{"formula": "R-3m LiRhO2(10-14) on top of F-43m NbFeSb(100)", "xc": "r²SCAN+rVV10 with HSE06 band edges", "valence band discontinuity ΔEv (positive if higher in the film) [eV]": -0.341, "conduction band discontinuity ΔEc (positive if higher in the film) [eV]": 1.79}
{"formula": "Pm-3m YB6(111) on Fm-3m Au(111)", "xc": "r²SCAN+rVV10", "separation work [J/m2]": 2.08, "shortest distance across the interface [Å]": 2.32, "ΔΦ (film relative to the substrate) [eV]": -0.970}
{"formula": "P-4m2 Ga2AsP(100) [zincblende (110)] on top of Fdd2 Sr3As4(010)", "xc": "r²SCAN+rVV10 with HSE06 band edges", "valence band discontinuity ΔEv (positive if higher in the film) [eV]": -0.281, "conduction band discontinuity ΔEc (positive if higher in the film) [eV]": 0.348}
{"formula": "Fm-3m Rh(100) on a Pnnm InS(100) substrate, lattice match 3", "xc": "r²SCAN+rVV10", "remark": "this method failed a lab check: work of separation", "separation work [J/m2]": 2.75}
{"formula": "Pm-3m MgAu(110) on a P-6m2 WC(10-11) substrate, lattice match 3", "xc": "r²SCAN+rVV10", "separation work [J/m2]": 2.71, "shortest distance across the interface [Å]": 2.43, "ΔΦ (film relative to the substrate) [eV]": -0.0858}
{"formula": "Ag(111)/TiN(001) interface", "xc": "r²SCAN+rVV10", "ideal work of separation (W_sep) [J/m2]": 1.40, "work of adhesion (lesser of the work of separation and twice the metal surface energy) [J/m2]": 1.40, "Young's contact angle [deg]": 82.6, "equilibrium interface separation deq [Å]": 2.75}
{"formula": "I41/amd Mg2NF(001) on top of R-3m Sr2NI(0001)", "xc": "r²SCAN+rVV10 with HSE06 band edges", "valence band discontinuity ΔEv (positive if higher in the film) [eV]": 1.26, "conduction band discontinuity ΔEc (positive if higher in the film) [eV]": 2.14}
{"formula": "Pbcn CaB2O4(101) on top of Pna21 ZnCl2(010)", "xc": "r²SCAN+rVV10 with HSE06 band edges", "valence band discontinuity ΔEv (positive if higher in the film) [eV]": -0.255, "conduction band discontinuity ΔEc (positive if higher in the film) [eV]": 1.40}
{"formula": "Fm-3m Cu(110) contact to Fd-3m Gd2Ti2O7(110), lattice match 2", "xc": "r²SCAN+rVV10 with HSE06 band edges", "remark": "this method failed a lab check: a barrier's change between two metals on one substrate; 4f levels left out", "n-SBH [eV]": 0.722, "p-SBH [eV]": 3.77}
{"formula": "Si1−xGex (x = 0.09375)–Si heterointerface, coherently strained to (110)-oriented Si0.75Ge0.25", "xc": "HSE06 + spin-orbit coupling", "conduction band discontinuity ΔEc (positive if higher in the second layer) [eV]": -0.0519, "valence band discontinuity ΔEv (positive if higher in the first layer) [eV]": 0.0510, "calculated band gap Eg of the first layer [eV]": 1.05, "calculated band gap Eg of the second layer [eV]": 1.05}
{"formula": "P63/mmc Ho(0001) on a Fddd TiSi2(010) substrate, lattice match 4", "xc": "r²SCAN+rVV10", "separation work [J/m2]": 3.07, "shortest distance across the interface [Å]": 2.72, "ΔΦ (film relative to the substrate) [eV]": -0.977}
{"formula": "Immm Ti3B4(001) on a F-43m CdSe(110) substrate", "xc": "r²SCAN+rVV10", "remark": "this method failed a lab check: work of separation", "separation work [J/m2]": 1.74}
{"formula": "Hg0.3125Mg0.6875S0.3125Te0.6875/Hg0.3125Mg0.6875S0.375Te0.625 on Zn0.25Cd0.75Te(001)", "xc": "HSE06 + spin-orbit coupling", "conduction band discontinuity ΔEc (positive if higher in the second layer) [eV]": -0.239, "valence band discontinuity ΔEv (positive if higher in the first layer) [eV]": 0.241, "calculated band gap Eg of the first layer [eV]": 1.55, "calculated band gap Eg of the second layer [eV]": 1.55}
{"formula": "P63/mmc Cr2AlC(10-10) on a F-43m TiNiSn(110) substrate", "xc": "r²SCAN+rVV10", "shortest distance across the interface [Å]": 1.99, "interfacial dipole energy [eV]": 0.0694}
{"formula": "GaSb–In0.125Al0.875As0.5625Sb0.4375 heterointerface, coherently strained to (001)-oriented GaSb", "xc": "HSE06 + spin-orbit coupling", "conduction band discontinuity ΔEc (positive if higher in the second layer) [eV]": 0.160, "valence band discontinuity ΔEv (positive if higher in the first layer) [eV]": 0.577, "calculated band gap Eg of the first layer [eV]": 0.589, "calculated band gap Eg of the second layer [eV]": 1.33}
{"formula": "Pm-3m BaZrO3(110) on top of I-42d CdGeAs2(101)", "xc": "r²SCAN+rVV10 with HSE06 band edges", "valence band discontinuity ΔEv (positive if higher in the film) [eV]": -2.68, "conduction band discontinuity ΔEc (positive if higher in the film) [eV]": 1.55}
{"formula": "P63/m Si3N4(11-20) on top of I-42d CuInSe2(101)", "xc": "r²SCAN+rVV10 with HSE06 band edges", "valence band discontinuity ΔEv (positive if higher in the film) [eV]": -1.75, "conduction band discontinuity ΔEc (positive if higher in the film) [eV]": 3.30}
{"formula": "Fm-3m Al(100) on an I-42d AgAlSe2(110) substrate", "xc": "r²SCAN+rVV10", "remark": "this method failed a lab check: work of separation", "separation work [J/m2]": 0.734}
{"formula": "I41/amd Sn(100) on a Pnma NiGe(101) substrate", "xc": "r²SCAN+rVV10", "separation work [J/m2]": 1.82, "shortest distance across the interface [Å]": 2.53, "ΔΦ (film relative to the substrate) [eV]": -0.645}
{"formula": "Pa-3 PdAs2(111) on R-3m PdCoO2(01-15), fit 3", "xc": "r²SCAN+rVV10", "separation work [J/m2]": 2.56, "shortest distance across the interface [Å]": 1.89, "ΔΦ (film relative to the substrate) [eV]": 0.596}
{"formula": "P-3m1 SnS2(0001) on Fm-3m Cs2ZrCl6(111)", "xc": "r²SCAN+rVV10 with HSE06 band edges", "valence band discontinuity ΔEv (positive if higher in the film) [eV]": 0.498, "conduction band discontinuity ΔEc (positive if higher in the film) [eV]": -2.14}
{"formula": "Fm-3m LaS(100) on a P21/c La2SiO5(010) substrate", "xc": "r²SCAN+rVV10", "remark": "this method failed a lab check: work of separation", "separation work [J/m2]": 0.762}
{"formula": "BiOCl/PtTeSe heterobilayer", "xc": "r²SCAN+rVV10 with HSE06 band edges", "remark": "this method failed a lab check: barrier for holes", "valence band discontinuity ΔEv (positive if higher in the bottom layer) [eV]": 2.50}
{"formula": "P-3m1 Nd2O2Se(0001) on a P-3m1 La2O3(0001) substrate", "xc": "r²SCAN+rVV10", "separation work [J/m2]": 2.10, "shortest distance across the interface [Å]": 2.40, "interfacial dipole energy [eV]": 0.409}
{"formula": "I4/mmm In(101) on an Ia-3 La2O3(110) substrate", "xc": "r²SCAN+rVV10", "remark": "this method failed a lab check: work of separation", "separation work [J/m2]": 0.792}
{"formula": "Pm-3m LiTl(110) on a P-6m2 WC(10-10) substrate", "xc": "r²SCAN+rVV10", "separation work [J/m2]": 2.04, "shortest distance across the interface [Å]": 2.24, "ΔΦ (film relative to the substrate) [eV]": -1.81}
{"formula": "Cmcm VB(010) on a P63/mmc Mg(10-10) substrate", "xc": "r²SCAN+rVV10", "separation work [J/m2]": 2.82, "shortest distance across the interface [Å]": 2.48, "ΔΦ (film relative to the substrate) [eV]": 0.325}
{"formula": "P63/mmc Be(0001) on Cmcm InVO4(011)", "xc": "r²SCAN+rVV10", "remark": "this method failed a lab check: work of separation", "separation work [J/m2]": 2.23}
{"formula": "Os/a-HfO2", "xc": "r²SCAN with HSE06 band edges", "remark": "a learned potential made the glass; doubtful", "p-SBH [eV]": 3.47}
{"formula": "I-42d ZnGeP2(110) on R-3m CaCN2(01-12)", "xc": "r²SCAN+rVV10", "separation work [J/m2]": 0.931, "shortest distance across the interface [Å]": 2.13, "interfacial dipole energy [eV]": 2.40}
{"formula": "I-43d Cu15Si4(110) on P-4m2 InGaP2(112) [zincblende (110)]", "xc": "r²SCAN+rVV10", "shortest distance across the interface [Å]": 2.24, "interfacial dipole energy [eV]": -0.337}
{"formula": "Fm-3m Al(110) on a R-3c LaAlO3(10-14) substrate", "xc": "r²SCAN+rVV10", "shortest distance across the interface [Å]": 1.77, "interfacial dipole energy [eV]": 0.314}